Relaxed structures from a DFT study of these cases:
- HfCl4 adsorbed on a full inhibitor layer of butanethiol (bound by BuSH → C4H9S* + ½ H2; 6.1 per nm²) on bare W(110)
- the reaction HfCl4 → HfCl3* + Cl* at a full inhibitor layer of butanethiol (bound by BuSH → C4H9S* + ½ H2; 6.1 per nm²) on bare W(110)
- the reaction [C4H9S]* + HfCl4 → Cl* + [C4H9S]HfCl3 at a full inhibitor layer of butanethiol (bound by BuSH → C4H9S* + ½ H2; 6.1 per nm²) on bare W(110)
- HfCl4 adsorbed on a full inhibitor layer of butanethiol (bound by BuSH → C4H9S* + ½ H2; 6.1 per nm²), less one molecule per cell, on bare W(110)
- the reaction [C4H9S]* + HfCl4 → Cl* + [C4H9S]HfCl3* at a full inhibitor layer of butanethiol (bound by BuSH → C4H9S* + ½ H2; 6.1 per nm²), less one molecule per cell, on bare W(110)
- the reaction HfCl4 → HfCl3* + Cl* at a full inhibitor layer of butanethiol (bound by BuSH → C4H9S* + ½ H2; 6.1 per nm²), less one molecule per cell, on bare W(110)

They can include metastable forms and reference structures, such as a clean host or a free molecule. Learned potentials proposed many of the starting structures, and made any amorphous part.

A slab (C28ClH63S7W84), relaxed in r2SCAN+rVV10 with the first 42 atoms held:
183
Lattice="12.9382 0 0 -5.9863 11.47 0 0 0 32.5" pbc="T T F"
W 3.862 0.273 6
W 11.586 0.819 6
W 6.373 1.365 6
W 1.159 1.912 6
W 8.883 2.458 6
W 3.669 3.004 6
W -1.545 3.55 6
W 6.179 4.096 6
W 0.965 4.643 6
W 8.69 5.189 6
W 3.476 5.735 6
W -1.738 6.281 6
W 5.986 6.827 6
W 0.772 7.374 6
W 8.497 7.92 6
W 3.283 8.466 6
W -1.931 9.012 6
W 5.793 9.558 6
W 0.579 10.104 6
W -4.635 10.651 6
W 3.09 11.197 6
W 0 0 8.235
W 7.724 0.546 8.235
W 2.51 1.092 8.235
W 10.235 1.639 8.235
W 5.021 2.185 8.235
W -0.193 2.731 8.235
W 7.531 3.277 8.235
W 2.317 3.823 8.235
W 10.042 4.37 8.235
W 4.828 4.916 8.235
W -0.386 5.462 8.235
W 7.338 6.008 8.235
W 2.124 6.554 8.235
W -3.09 7.101 8.235
W 4.635 7.647 8.235
W -0.579 8.193 8.235
W 7.145 8.739 8.235
W 1.931 9.285 8.235
W -3.283 9.832 8.235
W 4.441 10.378 8.235
W -0.772 10.924 8.235
W 0.566 10.101 10.445
W 3.876 0.27 10.47
W 11.578 0.813 10.479
W 6.386 1.368 10.456
W 1.16 1.897 10.483
W 8.878 2.476 10.452
W 3.669 3.001 10.478
W -1.529 3.562 10.482
W 6.168 4.091 10.472
W 0.95 4.63 10.474
W 8.693 5.182 10.46
W 3.47 5.738 10.48
W -1.742 6.285 10.48
W 5.983 6.822 10.465
W 0.762 7.359 10.483
W 8.489 7.923 10.464
W 3.273 8.473 10.47
W -1.93 8.993 10.457
W 5.787 9.561 10.513
W -4.629 10.647 10.467
W 3.093 11.197 10.481
W 7.708 0.554 12.59
W 2.525 1.081 12.622
W 10.228 1.641 12.631
W 4.822 4.907 12.644
W 7.335 6 12.619
W 2.116 6.507 12.583
W -0.537 8.211 12.647
W 7.166 8.722 12.628
W 1.898 9.285 12.633
W -3.273 9.805 12.643
W -0.756 10.919 12.592
W 5.04 2.149 12.69
W -0.19 2.726 12.656
W 7.54 3.272 12.686
W 2.339 3.795 12.681
W 10.025 4.372 12.661
W -3.095 7.096 12.661
W 4.63 7.603 12.722
W 4.431 10.396 12.717
W -0.389 5.439 12.791
W 6.96 11.439 12.765
S 11.189 0.457 14.512
S 4.004 3.474 14.494
S -1.525 6.983 14.544
S 6.33 7.227 14.488
S -4.171 11.122 14.509
Cl 3.417 8.945 14.587
S 8.897 3.568 14.706
S 0.276 3.989 14.694
H 2.58 11.316 15.528
H 6.749 9.351 15.635
H -1.452 9.128 15.672
H 7.684 5.413 15.752
H 3.574 0.534 15.881
H 2.156 1.606 15.896
H 11.412 2.83 15.863
H 5.677 4.507 15.892
H 4.147 5.422 15.899
C 6.883 8.306 15.924
C 2.486 0.569 15.993
C 4.592 4.427 15.993
C 8.581 4.852 16.016
H 9.429 5.542 15.998
C -1.078 8.141 15.961
H 7.954 8.106 16.021
H 0.014 8.168 15.986
C -0.898 3.687 16.111
H -1.53 4.576 16.164
C 4.6 11.458 16.236
H 8.957 1.375 16.271
C 9.11 0.296 16.367
H 4.829 10.402 16.383
H 11.201 0.586 16.917
H 0.499 11.063 16.914
H 5.038 8.166 17.021
H -2.773 7.609 17.164
C 6.099 7.929 17.166
H -3.754 10.309 17.238
H 0.523 2.595 17.3
H 4.62 2.718 17.288
H 3.088 3.581 17.264
C 4.175 3.72 17.266
H 6.145 6.843 17.306
C -1.679 7.637 17.257
C -3.986 11.381 17.267
H -5.08 11.455 17.318
C -0.104 3.491 17.388
H 7.531 3.558 17.377
C 8.454 4.152 17.36
H -1.358 6.602 17.432
H 9.274 3.433 17.476
H 0.587 4.335 17.518
H 6.823 1.164 17.638
C 7.01 0.091 17.736
C 2.519 11.267 17.676
H 2.691 10.188 17.771
H -1.635 9.521 18.299
H 6.535 9.712 18.292
H 7.673 5.853 18.433
C 6.619 8.628 18.418
H 9.015 0.27 18.524
C 2.613 0.533 18.517
H 3.706 0.455 18.461
H 2.391 1.605 18.534
H 11.285 2.508 18.521
C 4.589 4.494 18.515
H 5.669 4.674 18.483
C 8.477 5.117 18.54
H 4.115 5.482 18.501
H 9.411 5.69 18.511
H 7.69 8.418 18.526
C -1.294 8.492 18.46
H -0.202 8.543 18.531
C -0.99 3.375 18.625
H -1.646 4.252 18.678
H 0.582 11.223 18.677
H 4.807 8.407 19.589
H -2.966 7.903 19.713
C 5.875 8.192 19.673
H 4.708 2.778 19.834
C 4.23 3.761 19.801
H 5.983 7.116 19.838
C -1.874 7.946 19.759
H -3.63 10.285 19.815
C -3.878 11.348 19.796
H 0.467 2.381 19.89
C -0.183 3.259 19.911
H 3.151 3.604 19.875
H 7.417 3.842 19.94
C 8.352 4.405 19.88
H -1.516 6.931 19.95
H -4.966 11.432 19.875
H 9.172 3.695 20.019
H 0.454 4.137 20.049
H -1.601 8.565 20.615
H 6.251 8.706 20.56
H 2.544 0.341 20.684
H 4.548 4.319 20.683
H 8.374 5.109 20.715
H -0.829 3.175 20.788
